Simulation summary

crystal, symmetry, case, functional, remark, formation enthalpy [eV/atom]
Ru₂HfSr₃O₉, No. 164, -, r2SCAN, -, -2.64
SnTaSe₄, No. 12, "2D sheet, 1L", rVV10, -, -0.39
ScYLa₂O₆, No. 146, -, r2SCAN, -, -3.71
PbSr₃Sb₂O, No. 107, -, LAK, doubtful: it includes the strain energy of another functional's geometry, -1.44
NbTaCSe₂, No. 8, -, r2SCAN+D3(BJ)-ATM, -, -0.94
BiSF, No. 156, "2D sheet, 1L", mBEEF, doubtful: it includes the strain energy of another functional's geometry, -1.22
ordered Hf₀.₄Zr₀.₆N, No. 139, -, PBEsol, -, -1.91
AlPtTa, No. 216, -, PET-OMat-S (machine-learned potential), -, -0.69
W₂VCN₂, No. 187, -, r2SCAN+SOC, -, -0.65
RhBiBr₆, No. 5, -, r2SCAN+rVV10, doubtful: it includes the strain energy of another functional's geometry, -0.88
WVO₅, No. 85, -, r2SCAN, doubtful: it includes the strain energy of another functional's geometry, -2.41
Sn₂HfS₆, No. 12, "2D sheet, 1L", MACE-MPA-0+D3(BJ) (machine-learned potential), -, -0.81